At the PBE+U level, Zn6WO8 (Fm-3m, No. 225) shows a bulk modulus B of 115 GPa. According to SevenNet-0 (machine-learned potential), Mn3SeTe2 (Imm2) has a bulk modulus B of 45 GPa. At the PET-OMat-S (machine-learned potential) level, Mo3RuPt2Si3 (P3m1) shows a bulk modulus B of 192 GPa. According to PET-MAD-S 1.6 (machine-learned potential), Sc3Y3AlN7 (Cm) has a bulk modulus B of 161 GPa.